Calculated properties

| compound | symmetry | method | remark | max. atomic spin moment m$_s$ [μB] |
|---|---|---|---|---|
| HfTiV$_2$O$_8$ | Pm, monoclinic | LDA+U | - | 1.049 |
| O3-NaTiO2 | R-3m | DFT (LDA) | doubtful | 0.000 |